DFT results

## rutile RuO2(0 0 1) slab, 6.2 Å thick
DFT (PBE) results
average nearest-neighbour interatomic distance: 1.871 angstrom
slab thickness between the outermost nuclei: 4.568 angstrom
shortest interatomic distance: 1.836 angstrom

## trigonal Sn2Ge7Si3 in P3m1, No. 156, neutral vacancy on the Ge sublattice (site 3 of 7), calculated in a cell of 36 atoms
DFT (PBE) results
remark: doubtful: the moment doesn't fit the electron count, so bands are partly filled on this k-mesh
total spin magnetic moment of the cell: 0.625 μB
largest local spin magnetic moment μ_spin: 0.036 μB